Q: What does r²SCAN give for B₄CTiW₂ [P6₃/mmc]?
A: The cell volume per atom is 9.0 Å^3/atom.

Task: estimate the r²SCAN result for As₄BaRu₄Sr [P4/mmm].
Answer: cell volume per atom 20.7 Å^3/atom